Computed values

BaAg3In [I4mm] was studied in r2SCAN meta-GGA, where its unit-cell edge length a equals 5.071 angstrom, its unit cell dimension c equals 10.18 angstrom, its ρ_calc equals 7.301 g/cm^3 and its mean nearest-neighbour distance equals 2.931 angstrom.